{"compound": "ClF3 at the OH-terminated 4H-SiC(0001) surface, one OH per topmost Si", "system": "1.02 intact molecules per nm²", "method": "r2SCAN+rVV10", "remark": "not checked against measurements; an idealized termination", "adsorbate binding energy E_b (more negative = stronger binding) [eV]": -0.53}
{"compound": "SiO2 on the polar faces of 4H-SiC (model 4)", "system": "mean line of the regular O atoms inside the amorphous SiO2 in a stack", "method": "PBEsol ΔSCF on HSE06 geometries", "remark": "one small model of the interface", "O 1s BE (vs. 4H-SiC VBM, calibrated to one measured line) [eV]": 531.63}
{"compound": "α-cristobalite SiO2(101) with 4.9 Si-H per nm²", "system": "etch step (*O)3SiH + HF(g) + NH3(g) → (*O)2SiHF + *OH + NH3(g) (HF breaking the Si-O back bond, with NH3 as the proton's relay), in-plane cell area of 1.63 nm²", "method": "HSE06-D3(BJ)//r2SCAN+rVV10 with a ωB97M-V cluster correction", "remark": "r2SCAN+rVV10 missed its lab check on barriers; a higher saddle may lie on the way; the saddle covers only a later part of the step; the saddle covers only part of the step", "transition-state energy relative to the adsorbed products [eV]": 0.17}
{"compound": "reaction Ni(CH2CHCH2)(Cp)* + O* → Ni(CH2CHCH)(Cp)* + OH* on Ni(111)", "method": "RPBE//rev-vdW-DF2", "remark": "this method puts whole depositions too far uphill", "ΔE of reaction with adsorbates at infinite separation [eV]": -1.02}
{"compound": "clean Ru(0001)", "system": "O atom (in C8H10ORu; bonded to C, and to Ru of the surface) of reacted RuCpEt(CO)2 (split into C8H10ORu (on Ru) and CO (on Ru)), θ = 0.99 nm⁻²", "method": "RPBE ΔSCF on r2SCAN+rVV10 geometries", "remark": "its lab check passed, but had no case like this; other products may be lower", "O 1s binding energy (referenced to the Fermi level, calibrated to one measured line) [eV]": 531.34}
{"compound": "amorphous InGaZnO4 (a-InGaZnO4)", "system": "O atom (bonded to 2 In and 2 Zn; 3.80 Å from the defect) at an O vacancy holding two H (charge +2; as one H on metal and a hydroxyl; the missing O was bonded to 3 In and 1 Ga; nearest metals In at 2.1 Å, In at 2.2 Å, Ga at 2.3 Å, In at 2.4 Å and Ga at 3.4 Å)", "method": "HSE06 on r2SCAN geometries", "remark": "such values missed their lab check; a learned potential made the glass", "¹⁷O QCC (C_Q) [MHz]": 3.42}
{"compound": "aqueous [Ag(H2O)5]⁺", "system": "trigonal bipyramidal, singlet", "method": "B3LYP-D4/C-PCM with no outer waters", "remark": "a structure keeps a stray imaginary mode", "maximum harmonic vibrational wavenumber [1/cm]": 3843}
{"compound": "dimerized (100) face of Si0.5Ge0.5 (2×1 reconstruction, every dimer atom singly H-terminated)", "system": "reaction Si-H* + HfCl4 → Si-Cl* + HfHCl3, supercell area of 1.22 nm²", "method": "HSE06-D3(BJ)//r2SCAN+rVV10", "remark": "not checked against measurements; one random arrangement of the alloy", "ΔE, separated reactants → adsorbed products [eV]": 0.25, "energy of the separated products relative to the separated reactants [eV]": 1.08, "desorption energy E_des of the gas-phase product [eV]": 0.83}